Calculated properties

r²SCAN+U run on La2NiHfO6 in P2_1/c, (11-2)-oriented surface finished: surface energy per unit area = 1.27 J/m2
r2SCAN meta-GGA run on Mg4W3TeO16 in P2 finished: ε_elec from r2SCAN = 3.97
r2SCAN meta-GGA run on ZnIn2GeN4 in Pc finished: formation energy per atom = -0.20 eV per atom
r²SCAN+rVV10 run on Na2Pb(OH)6 in R-3 finished: cell volume per atom = 9.6 A^3/atom
r2SCAN meta-GGA run on Sc2Hf3C2N3 in I4/mmm finished: mass density = 9.65 g/cm^3, decomposition energy (negative if stable) = 36 meV/atom, E_coh = 7.38 eV per atom, density of states at the Fermi level = 0.13 per eV per atom
r²SCAN+rVV10 run on In5Bi2 in C2/m finished: cell volume per atom = 28.2 A^3/atom
r²SCAN+rVV10 run on CsNaC8Bi4Se2 in C2/m finished: mass density = 5.61 g/cm^3, decomposition energy (negative if stable) = 84 meV/atom, E_coh = 5.18 eV per atom, density of states at the Fermi level = 0.08 per eV per atom
r2SCAN meta-GGA run on Co3Be2Si in P-3m1, (10-10)-oriented surface, no spin finished: WF = 4.69 eV
r2SCAN meta-GGA run on ThAgPO in P4/nmm finished: ε_elec from r2SCAN = 12.83
r2SCAN meta-GGA run on LiAgO in I4/mmm finished: cell volume per atom = 13.2 A^3/atom
r2SCAN meta-GGA run on Li2Al2VO5 in P-1 finished: calculated bandgap energy = 2.58 eV
DFT (PBEsol) run on Na5Ca7Co4N12 in Pm finished: calculated bandgap energy = 0.00 eV